Task: estimate the TASK result for MgYO4 in Cm (remark: doubtful: the average over energy may be far from the value at the Fermi level itself, and can even change the other way).
Answer: density of electronic states g(E) within roughly 0.4 eV on either side of the Fermi level 0.674 states/eV per atom

Q: What does GGA-PBEsol give for trigonal C5NbSi2Ti2 in P3m1?
A: The density of electronic states g(E) within roughly 0.4 eV on either side of the Fermi level is 0.312 states/eV per atom.